monoclinic Hf1 Mg1 N4 Sc2 (P2/m), +2% uniaxial strain along [100]
functional: DFT-r2SCAN
strain energy: 5.436 meV per atom
applied uniaxial stress (σ > 0 for tension): 7.633 GPa

tetragonal Br2 Cs2 K2 O1 (I4/mmm)
functional: SevenNet-l3i5 (machine-learned potential)
remark: without LO-TO splitting
highest phonon wavenumber at q = 0 (without LO–TO splitting): 230 cm⁻¹

tetragonal B1 In2 P3 (I-4m2), -1.5% uniaxial strain along [001]
functional: SOGGA
strain energy: 1.491 meV per atom
applied uniaxial stress (σ > 0 for tension): -1.544 GPa

tetragonal Au1 O4 P1 (I-4)
functional: DFT-PBEsol
remark: without LO-TO splitting
highest phonon wavenumber at q = 0 (without LO–TO splitting): 1002 cm⁻¹

hexagonal Ga1 Ge1 Ni2 (P63/mmc)
functional: DFT-PBEsol
formation energy per atom: -0.32 eV atom⁻¹

HfTi2SiC4 (P3m1), +0.8% biaxial strain in the (0001) plane
functional: r2SCAN+D3(BJ)-ATM
strain energy: 1.330 meV per atom
average in-plane stress (σxx + σyy)/2 (tensile > 0): 2.049 GPa

trigonal As1 F6 In1 V1 (P3), on the lattice of VInSbF6
functional: optB88-vdW+U
total magnetic moment per atom: 0.33 μB/atom

hexagonal Al1 Ca1 In1 (P-62m)
functional: TM
remark: doubtful
D(E) averaged from about 0.2 eV below to about 0.2 eV above EF: 0.401 states/eV per atom

tetragonal Na5 P1 S1 (P4/mmm)
functional: PET-OMat-S (machine-learned potential)
remark: without LO-TO splitting
highest phonon wavenumber at q = 0 (without LO–TO splitting): 264 cm⁻¹

rhombohedral Ge1 Mg1 O6 Sc2 (R3)
functional: r2SCAN+D3(BJ)-ATM
calculated band gap Eg: 5.09 eV

rhombohedral Ru1 Ta2 W4 (R-3m)
functional: SOGGA
calculated band gap Eg: 0.00 eV

PtRh3 (P4/mmm), on the lattice of PtAu3
functional: HISS
calculated band gap Eg: 0.00 eV

trigonal Co1 Zn2 (P-3m1)
functional: PET-OMat-S (machine-learned potential)
V/N: 13.1 Å^3/atom

tetragonal Rh3 Ru1 (P4/mmm)
functional: DFT-PBEsol
direction-averaged resistivity scaling figure of merit (ρ0λ): 3.832 10⁻¹⁶ Ω m²
ρλ figure of merit for basal-plane transport: 3.573 10⁻¹⁶ Ω m²
ρ0 × λ (∥ c): 4.482 10⁻¹⁶ Ω m²
Poisson's ratio (Hill): 0.245
isotropic aggregate VP: 6.657 km/s
polycrystalline transverse sound velocity: 3.869 km/s

Co7Al (Fm-3m)
functional: DFT-r2SCAN
remark: without LO-TO splitting
highest phonon wavenumber at q = 0 (without LO–TO splitting): 379 cm⁻¹

Ga5As4Sb (R3m)
functional: DFT-PBEsol
remark: without LO-TO splitting
highest phonon wavenumber at q = 0 (without LO–TO splitting): 263 cm⁻¹